Task: estimate the HSE06 result for CaNi4B (P6/mmm) (r2SCAN-relaxed structure).
Answer: ρ₀λ product along a (constant mean free path approximation) 17.8 ×10⁻¹⁶ Ω m², ρ₀λ product along c (constant mean free path approximation) 18.1 ×10⁻¹⁶ Ω m² and ratio λ/⟨σ⟩ of mean free path to direction-averaged conductivity (constant λ) 17.9 ×10⁻¹⁶ Ω m²

Task: estimate the r2SCAN + spin-orbit coupling result for SrZn5 (Pnma) (r2SCAN structure, axes b < c < a).
Answer: ρ₀λ product along a (constant mean free path approximation) 20.1 ×10⁻¹⁶ Ω m², ρ₀λ product along b (constant mean free path approximation) 19.6 ×10⁻¹⁶ Ω m², ρ₀λ product along c (constant mean free path approximation) 19.7 ×10⁻¹⁶ Ω m² and ratio λ/⟨σ⟩ of mean free path to direction-averaged conductivity (constant λ) 19.8 ×10⁻¹⁶ Ω m²

Q: What does LAK give for Pd5Cu5B2 (F-43m) (r2SCAN-relaxed structure)?
A: The ρ₀ × λ, isotropic constant electron mean free path is 23.0 ×10⁻¹⁶ Ω m².

Task: estimate the GGA-PBEsol result for L12 LaPd3 (r2SCAN-relaxed structure).
Answer: ρ₀ × λ, isotropic constant electron mean free path 19.0 ×10⁻¹⁶ Ω m²